DFT results

GGA-PBE predicts that cubic SrTiO3 (space group Pm-3m) has a lattice constant a of 3.938 Å, a density of 4.989 g/cm³, a mean distance to the nearest neighbour of 2.132 Å and a mean distance from Ti to its 6 nearest neighbours of 1.969 Å. Measurements on it find a = 3.92 Å (single crystal) and a density of 5.13 g/cm³ (synthetic). GGA-PBEsol predicts that rhombohedral Ni$_3$Se$_2$ (space group No. 155) has a formation energy of -0.3 eV per atom. Experiment gives it a formation enthalpy of -179.5 kJ/mol (298.15 K, direct reaction calorimetry). PBE+D3(BJ) predicts that TiSnS$_2$Te$_2$ (space group No. 156) has a volume of 24 Å³ per atom. GGA-PBEsol predicts that BaSrZrTiO$_6$ (space group No. 6) (superlattice period 1 + 1) has a formation energy of -3.3 eV per atom. EAM (force field) gives CoPtPdNi (space group No. 47) a volume of 13 Å³ per atom. PBE+D3 gives Al$_3$AsSb$_2$ (space group No. 156) a volume of 28 Å³ per atom. LDA predicts that a sheet of Pt2STe (two layers, turned 180°, S over Te) has a density of states within about 0.2 eV of the Fermi level of 0.467 states/eV per atom. LDA predicts that BaSrCl4 (space group Pmmn) (2 + 2 superlattice) has a mean electron effective mass of 0.32 electron masses.